Simulation summary

With r²SCAN, we obtain for Al$_{2}$S$_{2}$Se (space group #109) a lowest optical phonon at the zone centre (negative if imaginary) of 65.02 cm⁻¹, a mean lattice thermal conductivity at 300 K of 5.543 W/(m K), a lattice thermal conductivity across the c axis at 300 K of 5.526 W/(m K), a lattice thermal conductivity along the c axis at 300 K of 5.577 W/(m K) and a mean lattice thermal conductivity at 300 K with a single isotope of each element of 5.630 W/(m K).

With GGA-PBEsol, we obtain for Al$_{2}$BAs$_{3}$ (space group #119) (under biaxial strain of -1.5% in the (001) plane) a lowest optical phonon at the zone centre (negative if imaginary) of 77.37 cm⁻¹, a mean lattice thermal conductivity at 300 K of 38.64 W/(m K), a lattice thermal conductivity across the c axis at 300 K of 44.17 W/(m K) and a mean lattice thermal conductivity at 300 K with a single isotope of each element of 39.11 W/(m K).